Formula	System	Theory	Remark	Quadrupole coupling C_Q of ¹⁷O [MHz]	Field-gradient asymmetry η
InGaZnO$_4$ in the amorphous phase	O atom (bonded to 1 In and 3 Zn; 3.14 Å from the defect) at interstitial H (charge -1; as H on metal; nearest metals Zn at 1.6 Å, Zn at 1.8 Å, In at 2.7 Å, In at 2.7 Å and Zn at 3.2 Å)	DFT-r2SCAN	such values missed their lab check; a learned potential made the glass; usually not the lowest form at this charge; includes a lasting rearrangement of the glass	4.12	0.36